DFT results

1. Nb2CS MAX phase: DFT (r2SCAN) imaginary part of the dielectric constant due to interband transitions at 3 eV 9.7, imaginary part of the dielectric constant due to interband transitions at 5 eV 11
2. Co3CuAl4 [P4/mmm, #123]: DFT (r2SCAN) imaginary part of the dielectric constant due to interband transitions at 0.5 eV 68, imaginary part of the dielectric constant due to interband transitions at 0.75 eV 39, imaginary part of the dielectric constant due to interband transitions at 1 eV 34, imaginary part of the dielectric constant due to interband transitions at 1.25 eV 25, imaginary part of the dielectric constant due to interband transitions at 1.5 eV 20, imaginary part of the dielectric constant due to interband transitions at 2 eV 14
3. ScMnFeC2 [I-4m2, #119]: DFT (r2SCAN) imaginary part of the dielectric constant due to interband transitions at 0.5 eV 31, imaginary part of the dielectric constant due to interband transitions at 0.75 eV 39, imaginary part of the dielectric constant due to interband transitions at 1 eV 37, imaginary part of the dielectric constant due to interband transitions at 1.25 eV 26, imaginary part of the dielectric constant due to interband transitions at 1.5 eV 22, imaginary part of the dielectric constant due to interband transitions at 2 eV 18
4. LaMn2Al2C [P4/mmm]: DFT (r2SCAN) imaginary part of the dielectric constant due to interband transitions at 3 eV 13, imaginary part of the dielectric constant due to interband transitions at 5 eV 8.3
5. BaAu3As [I4mm, #107]: DFT (r2SCAN) imaginary part of the dielectric constant due to interband transitions at 0.5 eV 23, imaginary part of the dielectric constant due to interband transitions at 0.75 eV 12, imaginary part of the dielectric constant due to interband transitions at 1 eV 12, imaginary part of the dielectric constant due to interband transitions at 1.25 eV 19, imaginary part of the dielectric constant due to interband transitions at 1.5 eV 21, imaginary part of the dielectric constant due to interband transitions at 2 eV 16
6. YPdAu2 [Fmmm, #69]: DFT (r2SCAN) imaginary part of the dielectric constant due to interband transitions at 0.5 eV 11, imaginary part of the dielectric constant due to interband transitions at 0.75 eV 21, imaginary part of the dielectric constant due to interband transitions at 1 eV 26, imaginary part of the dielectric constant due to interband transitions at 1.25 eV 19, imaginary part of the dielectric constant due to interband transitions at 1.5 eV 20, imaginary part of the dielectric constant due to interband transitions at 2 eV 14
7. La2Ni2In [Cmmm, #65]: DFT (r2SCAN) imaginary part of the dielectric constant due to interband transitions at 3 eV 12, imaginary part of the dielectric constant due to interband transitions at 5 eV 6.5
8. Y2IrAu3Al4 [P-4m2, #115]: DFT (r2SCAN) imaginary part of the dielectric constant due to interband transitions at 3 eV 9.2, imaginary part of the dielectric constant due to interband transitions at 5 eV 7.3
9. Sr3Ni2Sn3 [C2/m]: DFT (r2SCAN) imaginary part of the dielectric constant due to interband transitions at 3 eV 7.3, imaginary part of the dielectric constant due to interband transitions at 5 eV 5.5
10. Cs2CuAmBr6 [Fm-3m]: r2SCAN+rVV10 imaginary part of the dielectric constant due to interband transitions at 3 eV 0.20, imaginary part of the dielectric constant due to interband transitions at 5 eV 0.70
11. Sc2PtAu [P4/mmm, #123]: DFT (r2SCAN) imaginary part of the dielectric constant due to interband transitions at 3 eV 4.1, imaginary part of the dielectric constant due to interband transitions at 5 eV 13
12. Ta5Pd2 [I4/mmm, #139]: DFT (r2SCAN) imaginary part of the dielectric constant due to interband transitions at 3 eV 18, imaginary part of the dielectric constant due to interband transitions at 5 eV 14
13. La2Rh2Au3 [C2/m, #12]: DFT (r2SCAN) imaginary part of the dielectric constant due to interband transitions at 3 eV 16, imaginary part of the dielectric constant due to interband transitions at 5 eV 8.2
14. Mg2NiGa8 [P4/mmm]: DFT (r2SCAN) imaginary part of the dielectric constant due to interband transitions at 3 eV 12, imaginary part of the dielectric constant due to interband transitions at 5 eV 3.6
15. Rh2Pt [P-3m1, #164]: DFT (r2SCAN) imaginary part of the dielectric constant due to interband transitions at 3 eV 14, imaginary part of the dielectric constant due to interband transitions at 5 eV 4.0
16. Sc4TeS2 [Cmcm, #63]: DFT (r2SCAN) imaginary part of the dielectric constant due to interband transitions at 0.5 eV 64, imaginary part of the dielectric constant due to interband transitions at 0.75 eV 50, imaginary part of the dielectric constant due to interband transitions at 1 eV 29, imaginary part of the dielectric constant due to interband transitions at 1.25 eV 21, imaginary part of the dielectric constant due to interband transitions at 1.5 eV 18, imaginary part of the dielectric constant due to interband transitions at 2 eV 14
17. Y2MgZn16 [R3m, #160]: DFT (r2SCAN) imaginary part of the dielectric constant due to interband transitions at 0.5 eV 101, imaginary part of the dielectric constant due to interband transitions at 0.75 eV 64, imaginary part of the dielectric constant due to interband transitions at 1 eV 40, imaginary part of the dielectric constant due to interband transitions at 1.25 eV 32, imaginary part of the dielectric constant due to interband transitions at 1.5 eV 33, imaginary part of the dielectric constant due to interband transitions at 2 eV 31
18. Th4Si2AsSe [I4/mmm]: r2SCAN+rVV10 imaginary part of the dielectric constant due to interband transitions at 0.5 eV 32, imaginary part of the dielectric constant due to interband transitions at 0.75 eV 15, imaginary part of the dielectric constant due to interband transitions at 1 eV 7.2, imaginary part of the dielectric constant due to interband transitions at 1.25 eV 6.6, imaginary part of the dielectric constant due to interband transitions at 1.5 eV 7.9, imaginary part of the dielectric constant due to interband transitions at 2 eV 11
19. Ba2PdGa7 [P-4m2, #115]: DFT (r2SCAN) imaginary part of the dielectric constant due to interband transitions at 3 eV 14, imaginary part of the dielectric constant due to interband transitions at 5 eV 7.1
20. Mg2RhIn3 [Pmma, #51]: DFT (r2SCAN) imaginary part of the dielectric constant due to interband transitions at 0.5 eV 50, imaginary part of the dielectric constant due to interband transitions at 0.75 eV 36, imaginary part of the dielectric constant due to interband transitions at 1 eV 31, imaginary part of the dielectric constant due to interband transitions at 1.25 eV 33, imaginary part of the dielectric constant due to interband transitions at 1.5 eV 32, imaginary part of the dielectric constant due to interband transitions at 2 eV 32
21. BaYMg6 [P-6m2]: DFT (r2SCAN) imaginary part of the dielectric constant due to interband transitions at 3 eV 8.2, imaginary part of the dielectric constant due to interband transitions at 5 eV 3.0
22. Pt2Te2Se [R-3m, #166]: r2SCAN+rVV10 imaginary part of the dielectric constant due to interband transitions at 0.5 eV 47, imaginary part of the dielectric constant due to interband transitions at 0.75 eV 57, imaginary part of the dielectric constant due to interband transitions at 1 eV 48, imaginary part of the dielectric constant due to interband transitions at 1.25 eV 47, imaginary part of the dielectric constant due to interband transitions at 1.5 eV 39, imaginary part of the dielectric constant due to interband transitions at 2 eV 23
23. YFe2B2C [I4/mmm, #139]: DFT (r2SCAN) imaginary part of the dielectric constant due to interband transitions at 0.5 eV 71, imaginary part of the dielectric constant due to interband transitions at 0.75 eV 38, imaginary part of the dielectric constant due to interband transitions at 1 eV 29, imaginary part of the dielectric constant due to interband transitions at 1.25 eV 19, imaginary part of the dielectric constant due to interband transitions at 1.5 eV 19, imaginary part of the dielectric constant due to interband transitions at 2 eV 20
24. BaCu3Sb2 [C2/m, #12]: DFT (r2SCAN) imaginary part of the dielectric constant due to interband transitions at 3 eV 14, imaginary part of the dielectric constant due to interband transitions at 5 eV 7.2